With HSE06 ΔSCF on r2SCAN+rVV10 geometries, we obtain for an S atom (bonded to 2 H, and to Hf of the surface) of intact adsorbed H2S on amorphous HfO2 with 6.7 F atoms/nm² (surface coverage 0.84 nm⁻²) (remark: its lab check passed, but had no case like this; one small patch, and a learned potential made the glass; the surface is metastable, as it has a lower form) a binding energy Eb of the sulfur 2p3/2 level with respect to the vacuum level of the surface without adsorbates (calibrated to one measured line) of 170.49 eV.
Calculations on an extra Pt atom in amorphous Ta4N5 (relaxed from the largest voids, mean over sites) with r2SCAN (remark: not checked against measurements; a learned potential made the glass; an estimate, as the glass settled further at some sites) yield an E_sol (ref. bulk Pt) of 0.25 eV.
Calculations on the reaction NiCp(NO)* → Ni(Cp)* + NO* on Ni-terminated δ-Ni2Si(100) (axes b < a < c) precovered with 22.9 Ni per nm² (1.05 nm² cell) with harmonic transition-state theory on r2SCAN+rVV10//rev-vdW-DF2 (remark: the same calculation in rev-vdW-DF2 missed its lab check on clean surfaces' barriers; the barrier may be too high, as the path starts above the reactants' lowest state; may include the slab's own magnetism; the program warned about an electronic state; only an estimate, as no saddle converged; may be too fast, as any rise to the separated fragments isn't counted) yield a log10 of the reactive sticking probability at 300 °C of 0.0.
Calculations on HI on Ru(0001) with 2.9 preadsorbed CH2CHCH2 per nm² (1.02 nm² surface supercell) with RPBE//rev-vdW-DF2 (remark: the same calculation in rev-vdW-DF2 missed its lab check on clean surfaces) yield a surface binding energy of the adsorbate, Eb (negative if bound) of 0.25 eV.
Calculations on a surface O atom (bonded to Si, and to W of the adsorbate; 0.3 Å below the adsorbate-free surface's top heavy atom) beside the adsorbed product of the step O-WCl4* + AlMe3 → O-WMeCl3* + AlMe2Cl (earlier: WCl5 binds at O-H and loses Cl as HCl) on α-cristobalite SiO2(101) with 4.9 single silanols per nm² (coverage 0.61 per nm²) with PBEsol ΔSCF on r2SCAN+rVV10 geometries (remark: its lab check passed, but had no case like this; the product may have lower forms) yield a binding energy Eb of the oxygen 1s level with respect to the vacuum level of the surface without adsorbates (calibrated to one measured line) of 537.82 eV and an O 1s relative binding energy (substrate line set to zero) of -0.12 eV.
Calculations on an N dangling bond (backed by three Ga) with added Cl near the interface of Si3N4 on the polar faces of Al0.25Ga0.75N (1.0 Å into the Al0.25Ga0.75N from interface 2, the N face, (000-1), of Al0.25Ga0.75N against Si3N4) with HSE06 (remark: one site in one model; the passivant doesn't stay bonded at the defect; the defect moves or rebonds away from this site) yield a net magnetic moment (spin only) in charge state -2 of 0.00 μB, a nearest-neighbour distance of the Cl atom (Cl–Si), q = -2 of 2.173 Å and an IAO charge on the chlorine atom (q = -2) of -0.30 e.
With rev-vdW-DF2, we obtain for the reaction MoH2Cp2* → MoHCp2* + H* on Mo(321) precovered with 10.8 H per nm² (1.67 nm² surface supercell) (remark: this method missed its lab check on clean surfaces' barriers; an adsorbate's ring lies on the surface, and has nearly left its metal) a transition-state energy relative to the adsorbed reactant of 0.05 eV.
Calculations on B on Si's site next to Se on Si's site in diamond cubic Si in Fd-3m (charge 0, spin 1/2, about Cs symmetry, nucleus: Si with 4 Si at 2.36 to 2.37 Å, 8.09 Å from the atom with the most spin) with HSE06 (remark: probably depends on the cell's size; the isotropic part lacks core polarization) yield an isotropic HFCC of ²⁹Si of -14.1 MHz and an anisotropic ²⁹Si hyperfine constant b (A∥ = a + 2b) of -0.34 MHz.
With r2SCAN+rVV10, we obtain for a single Au adatom on Ge(100)-(2×1):H (1 H per Ge dimer atom) (remark: it has partly or wholly broken a bond of the surface) a dTS(ad–H), shortest, lowest-barrier hop of 1.60 Å, an adatom height at the transition state of the easiest hop, relative to the clean surface's outermost atom of 0.00 Å, a Bader charge at the transition state for the most favourable hop of -0.14 e and a magnitude of the adatom's Hirshfeld magnetic moment (spin only) at the easiest hop's transition state of 0.08 μB.
With r2SCAN-D4/SMD//B3LYP-D4, we obtain for the Si-O bond-breaking step in wet etching of Sn silicate by aqueous OH⁻ (cluster model Si(OH)3-OSn(OH)3) (3 extra explicit H2O, [etchant] = 1 M, associative pathway) (remark: this method missed its lab check; the metal has fewer neighbors than in many solids, so may react far more easily than its film; the metal may hold too few waters; forms with a further bridge, which can be much lower, were left out) a largest free energy barrier at 25 °C measured from the reactants or any preceding minimum of 70.2 kJ/mol and a log10 of the Eyring rate constant per bond (s⁻¹) at 25 °C and 1 M etchant of 0.5.
Calculations on the complex formed by Y at the Al position and an O monovacancy in sapphire (aluminum(III) oxide) (charge state +2) with r2SCAN (remark: such values missed their lab check) yield an initial-state O 1s core-level binding energy shift relative to the pristine crystal for an atom 3.1 Å from the defect center of 0.42 eV, an initial-state O 1s core-level binding energy shift relative to the pristine crystal for an atom 3.2 Å from the defect center of 1.19 eV, an initial-state O 1s core-level binding-energy shift relative to the perfect crystal (single atom 3.6 Å from the defect center, lower value of the 2 inequivalent sites at that distance) of 0.31 eV, an initial-state O 1s core-level shift (CLS, binding-energy scale) from pristine bulk for one atom in the shell 3.6 Å from the defect center, higher in value of the shell's 2 site classes of 1.01 eV, an initial-state O 1s core-level binding-energy shift relative to the perfect crystal (single atom 3.7 Å from the defect center, lower value of the 2 inequivalent sites at that distance) of 1.06 eV and an initial-state O 1s core-level shift (CLS, binding-energy scale) from pristine bulk for one atom in the shell 3.7 Å from the defect center, higher in value of the shell's 2 site classes of 1.14 eV.
Calculations on Pd at the Ga position in monoclinic gallium sesquioxide (charge -1, spin 1, on the Ga site with 6 O at a mean 2.00 Å, about Cs symmetry, nucleus: Ga with 6 O at 1.95 to 2.10 Å, 3.1 Å from the atom with the most spin, mean of 2 alike) with r2SCAN on HSE06 geometries yield a ⁶⁹Ga quadrupole coupling constant of 13.3 MHz and an atomic spin population (Voronoi partitioning) of -0.002 electrons.
Calculations on a Ga atom (bonded to 4 O; 3.55 Å from the defect) (the higher in coupling of 2 such) at interstitial H (charge +1; as a hydroxyl; nearest metals Zn at 2.4 Å, Ga at 2.4 Å, Zn at 2.4 Å, Ga at 2.6 Å and Zn at 3.0 Å) in a-Ga-Zn-O (cation ratio Ga:Zn = 1:1) with LAK on r2SCAN geometries (remark: such values missed their lab check; a learned potential made the glass) yield a ⁷¹Ga quadrupolar coupling constant C_Q of 24.3 MHz.
With RPBE on r2SCAN geometries, we obtain for the recoil ejection of SiO2 from the surface of H-capped Si0.5Ge0.5(100)-(2×1) surface (one H per dimer atom) to which 3.3 O per nm² have been added (outward-normal kick to the whole SiO2 group incl. shared ligands, 1 Si-Ge, 1 Si-O and 2 O-Si bonds to the surface, Si 2.69 Å below the highest atom, 1.22 nm² cell, 0 K) (remark: not checked against measurements) a frozen-geometry removal energy E_rem of neutral SiO2 of 11.10 eV.
With r2SCAN+rVV10, we obtain for the removal of one surface atom as AgO(g) on initially bare Ag(111), after adsorbing 10.4 O per nm² (0.86 nm² cell) (remark: not checked against measurements; a rebuilt layer, which a real surface needn't reach; an upper bound) an energy cost of removal at the easiest site found, with any ligands abstracted from the surface of 4.44 eV.
With r2SCAN, we obtain for Ce at the Ga position in wurtzite gallium mononitride (charge state +1) a smallest eigenvalue of the on-site force-constant matrix of Ce of 16.0 eV/Å², a Ce self-force constant in the principal direction of intermediate stiffness of 18.8 eV/Å² and an on-site spring constant k_max of cerium in the direction of greatest stiffness of 18.8 eV/Å².
With HSE06 ΔSCF on r2SCAN+rVV10 geometries, we obtain for a C atom (in C5H5Mg; bonded to H and 2 C; one of 2 alike) of the adsorbed product of the step N-H* + MgCp2 → N-Mg(C5H5)* + CpH on AlN(10-10), with one NH2 on each top Al and one H on each top N (coverage 1.08 per nm²) (remark: not checked against measurements; the product may have lower forms) a chemical shift of the C 1s binding energy against C with H, 2 C and Mg neighbours in magnesocene vapour of -1.61 eV.
With r2SCAN+rVV10, we obtain for H2O2 on fluorinated anatase-phase TiO2(101) with terminal and bridging F densities of 5.2 and 5.2 nm⁻² (adsorbed as the whole molecule, 0.86 per square nanometre) (remark: not checked against measurements) an adsorption energy, negative when adsorption is favourable of -0.44 eV.
Calculations on Cl at the O position in cubic yttrium sesquioxide in Ia-3 (net magnetization 1 μB (q = 0), 2 μB (q = -1)) with HSE06 yield a (0/−) CTL above the VBM of 5.16 eV and a (0/−) CTL below the CBM of 0.50 eV.
With r2SCAN, we obtain for an O atom (bonded to 2 In and 2 Zn; 2.10 Å from the defect) at an O vacancy holding two H (charge 0; as two H on metals; the missing O was bonded to 3 In and 1 Zn; nearest metals In at 1.7 Å, Zn at 2.3 Å, In at 2.4 Å, In at 2.7 Å and In at 3.6 Å) in a-In-Zn-O (cation ratio In:Zn = 1:3) (remark: such values missed their lab check; a learned potential made the glass; the sign means little, as η is near 1) a ¹⁷O quadrupole coupling constant (C_Q) of -2.43 MHz and a quadrupolar asymmetry of 0.93.
Calculations on an O vacancy (charge 0; 5.6 Å into the amorphous SiO2 from the interface; nearest its centre are Si at 1.3 Å, Si at 1.3 Å and O at 2.3 Å) in a stack of SiO2 on the (001) surface of Si0.75Ge0.25 constrained in plane to the silicon lattice with PBEsol on HSE06 geometries (remark: atoms' shifts narrowly missed their lab check; one small model of the interface; the alloy is an ordered stand-in) yield a defect-induced initial-state Si 2p core-level shift for one atom 4.1 Å from the defect center of 0.07 eV.
Calculations on the oxidation of the Zn–Se bond in the ZnSe cluster model Zn(OH)(H2O)2-SeH by H2O2 in aqueous solution (explicit solvation by 3 extra H2O, etchant conc. 1 M, nonconcerted oxidation, alternate mechanism to the lowest found) with ωB97M-V/SMD//B3LYP-D4 (remark: this method missed its lab check; rough, as a constrained structure stands in for a saddle; probably too high, as this functional overestimates saddles with a long O-O bond; the metal has fewer neighbors than in many solids, so may react far more easily than its film; the metal may hold too few waters; ωB97M-V's barriers on metals are below measured ones) yield a largest free energy barrier at 25 °C measured from the reactants or any preceding minimum of 118.7 kJ/mol.
Calculations on a free-standing (010) film of 6 cation layers cut from polar orthorhombic (Pca21) ZrO2 (polar axis c, 2×1 cell, bare, doped with 1 Ti for Zr per 54 Å² cell, dopants in the outermost cation layer) with r2SCAN+rVV10 (remark: not checked against measurements) yield an average bond-vector distortion on doping, cation layer 1 counted from the dopant side of 0.12 Å, an average bond-vector distortion on doping, cation layer 2 counted from the dopant side of 0.05 Å, an average bond-vector distortion on doping, cation layer 3 counted from the dopant side of 0.01 Å, an average bond-vector distortion on doping, cation layer 4 counted from the dopant side of 0.01 Å, an average bond-vector distortion on doping, cation layer 5 counted from the dopant side of 0.00 Å and an average bond-vector distortion on doping, cation layer 6 counted from the dopant side of 0.00 Å.
With detailed balance with unit sticking on rev-vdW-DF2, we obtain for Hhfac adsorbed on Al/Cu-terminated η2-CuAl(001) (axes b < c < a) (Hhfac: hexafluoroacetylacetone (enol)) (remark: this method missed its lab check on binding energies) a base-10 logarithm of the desorption rate constant in s⁻¹ at 200 °C of -11.9, a base-10 logarithm of the desorption rate constant in s⁻¹ at 300 °C of -6.5 and a base-10 logarithm of the desorption rate constant in s⁻¹ at 400 °C of -2.8.
With rev-vdW-DF2//r2SCAN+rVV10, we obtain for the reaction In(CH3)3(g) → In(CH3)2* + CH3* (dissociative adsorption; In(CH3)2 goes to the N atom and CH3 to the In atom) at two top atoms that face each other across a trough (bare In and bare N) on bare InN(10-10) (surface cell area 1.61 nm²) (remark: not checked against measurements) an E_ads of the unreacted molecule (negative = bound) of -1.62 eV and a product energy referenced to the separated reactants of -1.90 eV.
Calculations on Os at the Zn position in wurtzite zinc monoxide in P6_3mc (charge +3, spin 1/2, about Cs symmetry, nucleus: O with 1 Os at 2.02 Å and 3 Zn at 2.06 to 2.08 Å, 2.02 Å from the atom with the most spin) with r2SCAN on HSE06 geometries (remark: in a test radical the isotropic part was over 25% off the all-electron value) yield a ¹⁷O isotropic hyperfine coupling constant of -9.22 MHz and a ¹⁷O anisotropic hfi parameter (A∥ − a)/2 of -9.59 MHz.
Calculations on the aqueous cleavage of the Si-N bond of Si(NH2)(OH)2-N(SiH3)2 (a cluster model of silicon nitride) by two HF (3 further explicit waters, etchant at 1 mol/L, its parts already together, an alternative to the lowest path found, associative path) with ωB97M-V/C-PCM//B3LYP-D4 (remark: this method missed its lab check; ωB97M-V's Si-N barriers are far below those from measured etch rates) yield a largest free energy barrier at 25 °C measured from the reactants or any preceding minimum of 36.9 kJ/mol.
With r2SCAN with semicore states, we obtain for an O atom (bonded to 1 In, 2 Ga and 1 Zn at 1.91 to 2.22 Å) in amorphous In-Ga-Zn-O (In:Ga:Zn = 2:3:1) (non-defective cell, melt-quench realization 7) (remark: such values missed their lab check; a learned potential made the glass; the sign means little, as η is near 1) a ¹⁷O quadrupole coupling constant (C_Q) of 2.74 MHz.
With HSE06, we obtain for the complex formed by Ge at the Zr position and Mg at the Zr position in m-zirconium(IV) oxide (q = -1, S = 1/2, approximately C1 symmetry) (remark: this charge is never the stable one) a total net spin on germanium atoms of -0.01 electrons, a total net spin on magnesium atoms of 0.00 electrons, a total net spin on oxygen atoms of 1.03 electrons and a total net spin on zirconium atoms of -0.03 electrons.
With ωB97M-V/C-PCM//B3LYP-D4, we obtain for the aqueous cleavage of the Ti-N bond of Ti(OH)3-NHTi(OH)3 (a cluster model of the oxidised surface of a nitride of Ti) by HF2⁻ with NH4⁺ (3 more waters included explicitly, 1 mol dm⁻³ etchant with its components already associated, metal first takes up the new ligand) (remark: this method missed its lab check; rough, as its top isn't a saddle; the metal has fewer neighbors than in many solids, so may react far more easily than its film; the metal may hold too few waters; ωB97M-V's barriers on metals are below measured ones; forms with a further bridge, which can be much lower, were left out) a largest free energy barrier at 25 °C measured from the reactants or any preceding minimum of 27.1 kJ/mol and a log₁₀(k_TST/s⁻¹) per bond (25 °C, [preassociated etchant] = 1 M) of 8.0.
Calculations on the C interstitial in tetragonal perovskite barium metatitanate with DD-RSH-CAM (remark: the perfect host is probably unstable at 0 K; a lower state may be missing; a charge may not be stable; this method missed its lab check) yield a (−/2−) CTL below the CBM of 0.23 eV.
With LDA + Kubo-Greenwood on PBEsol geometries, we obtain for randomly placed Ru atoms on Al sites in RuAl (ruthenium monoaluminide) in Pm-3m (6.1 per 100 lattice sites, i.e. 12% of the Al sublattice, ferromagnetic initialization, static lattice, directionally averaged) a residual electrical resistivity of the up-spin subband alone (initial moments taken as spin up) of 100 μΩ cm and a residual resistivity ρ_↓ of the spin channel antiparallel to the initial magnetic moments of 95 μΩ cm.